First-principles data

When Mg$_{23}$Zn$_8$ReTe$_{32}$ (No. 111) is calculated with r2SCAN+rVV10, the largest site-resolved magnetic moment is 3.07 μB, the volume magnetization μ$_{0M}$ is 0.00 T and the E(lowest non-FM order) − E(FM) is -1 meV per magnetic atom.

When La$_2$TiN$_3$ (No. 71) is calculated with r2SCAN meta-GGA, the largest site-resolved magnetic moment is 0.21 μB, the volume magnetization μ$_{0M}$ is 0.00 T and the E(lowest non-FM order) − E(FM) is -17 meV per magnetic atom.

We ran r2SCAN+U on NaGdTiO$_4$ (No. 57) and found that its largest site-resolved magnetic moment is 6.83 μB, its volume magnetization μ$_{0M}$ is 0.00 T and its E(lowest non-FM order) − E(FM) is -3 meV per magnetic atom.

We ran r2SCAN meta-GGA on Gd$_2$GeB$_2$O$_8$ (No. 60) (remark: the magnetic order is undecided) and found that its largest site-resolved magnetic moment is 6.86 μB, its volume magnetization μ$_{0M}$ is 0.00 T and its E(lowest non-FM order) − E(FM) is -1 meV per magnetic atom.